Be2Si2C3 in R3m, (10-11) slab
functional: r2SCAN
remark: may be polar
surface formation energy: 2.5 J m⁻²

Ti-Ni-Zn compound TiNiZn2 in Fm-3m
functional: r2SCAN
ΔEf: -0.2 eV per atom

ZrMoGe in P-62m
functional: r2SCAN
incompressibility: 172 GPa

MgHfH4 in R-3m
functional: r2SCAN
mass density: 6.74 g/cm3
energy relative to competing phases: 12 meV per atom
atomization energy per atom: 3.33 eV per atom
density of states at the Fermi energy: 0.10 per eV per atom

magnesium zinc antimonide MgZnSb4 in F222
functional: r²SCAN+rVV10
mass density: 5.53 g/cm3
energy relative to competing phases: 51 meV per atom
atomization energy per atom: 2.56 eV per atom

rhodium iridium selenide RhIrSe3 in P21/c, (001) slab
functional: r²SCAN+rVV10
ionization potential: 4.9 eV

Li-Ru-Be-Al compound Li4RuBe12Al12 in I-43m
functional: r2SCAN
ΔEf: 0.0 eV per atom

sodium beryllium phosphide NaBeP in P63/mmc
functional: HSE06 with spin-orbit coupling where it matters, over all directions
electron band mass: 0.56 m₀